Calculated properties

MACE-MPA-0+D3(BJ) (machine-learned potential) predicts that SrRhO6I in P312 has a Voigt–Reuss–Hill shear modulus of 37.43 GPa, a Young's modulus E in the Hill approximation of 97.70 GPa, a c11 of 166.9 GPa, a c12 of 74.16 GPa, a c13 of 49.03 GPa and a c33 of 104.2 GPa.
DFT (r2SCAN) gives Hg4Se3Te in Cm an enthalpy of formation of -0.2 eV atom⁻¹.
DFT (PBEsol) gives tetragonal SrIr2In2 in I4/mmm a lowest zone-center optical phonon frequency (negative if imaginary) of 75.47 cm-1.
hybrid DFT (HSE06) predicts that Ba4AsSe2Br in P2/m has a calculated minimum direct band gap of 1.130 eV.
rev-vdW-DF2 predicts that TaPdAl in I4mm has an enthalpy of formation of -0.5 eV atom⁻¹.
TASK gives tetragonal MgAg2ZrSe4 in I-42m a conduction-band effective mass of 0.69 m_e.
DFT (r2SCAN) predicts that cubic NbCo4Al in F-43m (+0.75% uniaxial strain along [001]) has a lowest zone-center optical phonon frequency (negative if imaginary) of 25.75 cm-1.
HSE06+D3(BJ) gives monoclinic ZrTaSe4 in C2/m a D(E) averaged from about 0.4 eV below to about 0.4 eV above EF of 0.279 states/eV per atom.
M05 predicts that Mg2GaPN4 in Pmn21 (+1.6% biaxial strain in the (001) plane) has a calculated band-gap energy of 5.0 eV.
hybrid DFT (HSE06) gives tetragonal ordered HgGe0.5Si0.5As2 in I-4 (+2% uniaxial strain along [001]) an elastic strain energy of 1.748 meV per atom and a uniaxial stress (+ tensile, − compressive) of 1.178 GPa.
DFT (PBEsol) gives tetragonal SrZnPd2Ga in I-4m2 a lowest zone-center optical phonon frequency (negative if imaginary) of 70.71 cm-1, a ρab (phonon-limited, 300 K) of 11.39 μΩ-cm, a c-axis resistivity due to electron-phonon scattering at 300 K of 23.58 μΩ-cm, a dimensionless electron–phonon coupling λel-ph of 0.373 and an electronic mean free path ℓ at 300 K of 9.663 nm.
DFT (r2SCAN) predicts that rhombohedral Mg2PtGaO6 in R3 has a unit cell dimension a of 5.104 Å, a unit-cell parameter c of 13.56 Å, a calculated density of 6.667 g/cm3, a mean nearest-neighbour (NN) spacing of 1.966 Å and a Mg–neighbour distance averaged over the 6 closest atoms of 2.083 Å.
DFT (r2SCAN) gives tetragonal Sr2CaGaN3 in P4/mmm a volume per atom of 18 Å³/atom.
PET-OMAD-S (machine-learned potential) predicts that rock-salt CdS in Fm-3m (+4.5% uniaxial strain along [001], other dimensions held) has an elastic strain energy of 14.06 meV per atom and a uniaxial stress (+ tensile, − compressive) of 4.656 GPa.
hybrid DFT (HSE06) gives monoclinic FeNiPt8 in P2/m (remark: doubtful) a volume per atom of 15 Å³/atom.
r2SCAN+rVV10 predicts that trigonal ZnS in P3m1 (-1% biaxial strain in the (11-20) plane) has a calculated band-gap energy of 2.7 eV. Measurements on unstrained ZnS (phase not stated) find a band gap of 3.6 eV (300 K).